Calculated properties

When bulk ZnTe (F-43m) in which 1.56% of the tellurium sites are occupied by nitrogen (impurity density 2.8×10²⁰ cm⁻³) (periodic array of neutral dopants, at the undoped r2SCAN+rVV10 lattice, no spin-orbit coupling) is calculated with TASK on r2SCAN geometries (remark: not checked against measurements; the conduction band edge is ill-defined), the shift on doping of the lowest level into which the conduction band edge splits is -0.425 eV, the spectral weight of the lowest level into which the conduction band edge splits is 42 %, the shift on doping of the second-lowest level into which the conduction band edge splits is 0.148 eV and the spectral weight of the second-lowest level into which the conduction band edge splits is 51 %.

We ran HSE06 on r2SCAN geometries on Fd-3m diamond containing 2.8×10²¹ cm⁻³ of substitutional Ge (1.56% of all C sites) (periodic array of neutral dopants, at the undoped r2SCAN lattice, no spin-orbit coupling) (remark: not checked against measurements) and found that its shift on doping of the lowest level into which the conduction band edge splits is -0.081 eV, its spectral weight of the lowest level into which the conduction band edge splits is 47 %, its shift on doping of the second-lowest level into which the conduction band edge splits is 0.022 eV and its spectral weight of the second-lowest level into which the conduction band edge splits is 49 %.

We ran LAK on r2SCAN geometries on S-substituted 4H-SiC (P63mc, dopant concentration 7.6×10²⁰ cm⁻³, 1.56% of C positions) (periodic array of neutral dopants, site beside 4 Si (hexagonal), at the undoped r2SCAN lattice, site symmetry m, no spin-orbit coupling) (remark: not checked against measurements; another form is close in energy, and other methods may prefer it) and found that its shift on doping of the lowest level into which the conduction band edge splits is -1.085 eV, its spectral weight of the lowest level into which the conduction band edge splits is 11 %, its shift on doping of the second-lowest level into which the conduction band edge splits is -0.051 eV and its spectral weight of the second-lowest level into which the conduction band edge splits is 74 %.

We ran DFT-r2SCAN on AlN (space group P63mc) doped with 3.0×10²¹ cm⁻³ S (6.25% of the N sublattice) (periodic array of neutral dopants, at the undoped r2SCAN lattice, no spin-orbit coupling) (remark: not checked against measurements; the conduction band edge is ill-defined) and found that its shift on doping of the lowest level into which the conduction band edge splits (minority spin) is -0.364 eV, its spectral weight of the lowest level into which the conduction band edge splits (minority spin) is 58 %, its shift on doping of the second-lowest level into which the conduction band edge splits (minority spin) is 0.648 eV and its spectral weight of the second-lowest level into which the conduction band edge splits (minority spin) is 31 %.

We ran DFT-r2SCAN on Si_Ti-doped cubic SrTiO3 (Pm-3m) at 12.5% Ti-site occupancy (2.1×10^21 cm^-3) (periodic array of neutral dopants, at the undoped r2SCAN lattice, no spin-orbit coupling) (remark: not checked against measurements) and found that its shift on doping of the lowest level into which the conduction band edge splits is 0.051 eV, its spectral weight of the lowest level into which the conduction band edge splits is 76 %, its shift on doping of the second-lowest level into which the conduction band edge splits is 0.302 eV and its spectral weight of the second-lowest level into which the conduction band edge splits is 16 %.

When Si3Ge (P-4m2) with O on 2.08% of the Si sites (7.5×10²⁰ cm⁻³) (ordered alloy, periodic array of neutral dopants, site beside 2 Si and 2 Ge, at the undoped r2SCAN lattice, site symmetry mm2, no spin-orbit coupling) is calculated with DFT-r2SCAN (remark: not checked against measurements; the conduction band edge is ill-defined), the shift on doping of the lowest level into which the conduction band edge splits is -0.079 eV, the spectral weight of the lowest level into which the conduction band edge splits is 36 %, the shift on doping of the second-lowest level into which the conduction band edge splits is 0.329 eV and the spectral weight of the second-lowest level into which the conduction band edge splits is 47 %.

When ZnO (P63mc) with Pb on 6.25% of the Zn sites (2.6×10²¹ cm⁻³) (periodic array of neutral dopants, at the undoped r2SCAN lattice, no spin-orbit coupling) is calculated with HSE06 on r2SCAN geometries (remark: not checked against measurements; the conduction band edge is ill-defined), the shift on doping of the lowest level into which the conduction band edge splits is -2.128 eV, the spectral weight of the lowest level into which the conduction band edge splits is 38 %, the shift on doping of the second-lowest level into which the conduction band edge splits is 0.895 eV and the spectral weight of the second-lowest level into which the conduction band edge splits is 54 %.

We ran TASK on r2SCAN geometries on bulk GaP (F-43m) in which 1.56% of the gallium sites are occupied by tin (impurity density 3.9×10²⁰ cm⁻³) (periodic array of neutral dopants, at the undoped r2SCAN lattice, no spin-orbit coupling) (remark: not checked against measurements; its carriers are neither clearly free nor bound; the conduction band edge is ill-defined) and found that its shift on doping of the lowest level into which the conduction band edge splits is -0.075 eV, its spectral weight of the lowest level into which the conduction band edge splits is 81 %, its shift on doping of the second-lowest level into which the conduction band edge splits is 0.083 eV, its spectral weight of the second-lowest level into which the conduction band edge splits is 10 %, its shift on doping of the third-lowest level into which the conduction band edge splits is 0.222 eV and its spectral weight of the third-lowest level into which the conduction band edge splits is 8 %.

We ran TASK on r2SCAN geometries on Si3Ge (P-4m2) with a substitutional N concentration of 1.9×10²⁰/cm³ (1.56% of Ge lattice sites) (ordered alloy, periodic array of neutral dopants, at the undoped r2SCAN lattice, site symmetry m, no spin-orbit coupling) (remark: not checked against measurements; another form is close in energy, and other methods may prefer it) and found that its shift on doping of the lowest level into which the conduction band edge splits (minority spin) is -0.048 eV, its spectral weight of the lowest level into which the conduction band edge splits (minority spin) is 82 %, its shift on doping of the second-lowest level into which the conduction band edge splits (minority spin) is 0.233 eV and its spectral weight of the second-lowest level into which the conduction band edge splits (minority spin) is 14 %.

We ran TASK on r2SCAN geometries on cubic ZnS (F-43m) with Ga on 1.56% of the Zn sites (4.0×10²⁰ cm⁻³) (periodic array of neutral dopants, at the undoped r2SCAN lattice, no spin-orbit coupling) (remark: not checked against measurements; the conduction band edge is ill-defined) and found that its shift on doping of the lowest level into which the conduction band edge splits (minority spin) is -0.240 eV, its spectral weight of the lowest level into which the conduction band edge splits (minority spin) is 47 %, its shift on doping of the second-lowest level into which the conduction band edge splits (minority spin) is 0.156 eV and its spectral weight of the second-lowest level into which the conduction band edge splits (minority spin) is 52 %.

When Se_N-doped cubic BN (F-43m) at 6.25% N-site occupancy (5.3×10^21 cm^-3) (periodic array of neutral dopants, at the undoped r2SCAN lattice, no spin-orbit coupling) is calculated with HSE06 on r2SCAN geometries (remark: not checked against measurements), the shift on doping of the lowest level into which the conduction band edge splits is -1.167 eV, the spectral weight of the lowest level into which the conduction band edge splits is 31 %, the shift on doping of the second-lowest level into which the conduction band edge splits is -0.251 eV and the spectral weight of the second-lowest level into which the conduction band edge splits is 66 %.